clean (111) surface of rhodium, surface Rh atom (bonded to H and 9 Rh; level with the adsorbate-free surface's top heavy atom; one of 3 alike) beside the adsorbed product of the step Et* → CH2=CH2* + H* (earlier: Et is adsorbed alone), adsorbed at a surface density of 1.01 × 10¹⁴ per cm² by r²SCAN ΔSCF on r²SCAN+rVV10 geometries (remark: the product may have lower forms) → Rh 3d5/2 binding energy (referenced to the Fermi level, calibrated to one measured line) 306.78 eV, Rh 3d5/2 core-level shift with respect to the substrate line -0.44 eV, Rh 3d5/2 initial-state shift vs. the substrate line -0.49 eV, ΔBE_final(Rh 3d5/2) vs. substrate peak 0.05 eV